[r2SCAN] amorphous phase of InGaZnO₄ (3 K/ps quench), O atom (bonded to 3 In and 1 Ga; 3.27 Å from the defect) at interstitial H (charge -1; as a hydroxyl; nearest metals Ga at 2.4 Å, Ga at 2.4 Å, In at 2.6 Å, In at 2.7 Å and In at 2.9 Å) (remark: not checked against measurements; a learned potential made the glass; metals trap two of the electrons, and in HSE06 such forms are almost never as stable as charge +1; without the cell's charged background, about 0.2 eV higher per unit of positive charge; with the core hole its sign may differ): initial-state O 1s binding-energy shift (relative to its element's mean in the defect-free film) = 0.29 eV, initial-state O 1s binding-energy shift (relative to the same atom without the defect) = 0.00 eV